- Sr2GeSe4 (Ama2), wavelength: 589: HSE06 with independent particles, at 589 nm refractive index n at 589 nm from the HSE06 band structure (below the direct band gap) 2.46, 589 nm birefringence with the HSE06 hybrid functional (if the photon energy is less than the direct gap) 0.075
- SrGaAsO (P63mc), wavelength: 589: HSE06 with independent particles, at 589 nm refractive index n at 589 nm from the HSE06 band structure (below the direct band gap) 2.91, 589 nm birefringence with the HSE06 hybrid functional (if the photon energy is less than the direct gap) 0.881
- wurtzite GaN (P63mc), wavelength: 589: HSE06 with independent particles, at 589 nm refractive index n at 589 nm from the HSE06 band structure (below the direct band gap) 2.24, 589 nm birefringence with the HSE06 hybrid functional (if the photon energy is less than the direct gap) 0.028
- BiGaO3 (Pcca), wavelength: 589: HSE06 with independent particles, at 589 nm refractive index n at 589 nm from the HSE06 band structure (below the direct band gap) 2.14, 589 nm birefringence with the HSE06 hybrid functional (if the photon energy is less than the direct gap) 0.090